First-principles data

compound, symmetry, method, ε′(633 nm), ε″(633 nm)
tetragonal Hf5Zn4Zr, P4/mmm, DFT (r2SCAN), 3.4, 25
hexagonal CaMg3Ni2, P6/mmm, DFT (r2SCAN), -5.6, 15
hexagonal Hf3Zr, P6_3/mmc, DFT (r2SCAN), 3.6, 27
tetragonal InTi2W, P4/mmm, DFT (r2SCAN), 10, 24
orthorhombic AlAuTa2, Pmmm, DFT (r2SCAN), -0.15, 21
monoclinic Al4Cu2La3, C2/m, DFT (r2SCAN), -4.0, 20
tetragonal Ni6TaZn, P4/mmm, DFT (r2SCAN), -13, 42
monoclinic La3S4Y, C2/m, DFT (r2SCAN), -3.7, 2.2
Y2MgZn3, P-3m1, DFT (r2SCAN), 0.96, 20
orthorhombic GeSc3Se2, Immm, DFT (r2SCAN), 7.3, 11
tetragonal MoV4W4, I4/mmm, DFT (r2SCAN), -2.3, 25
SrLaIr4Ge4, P4/mmm, DFT (r2SCAN), 4.6, 14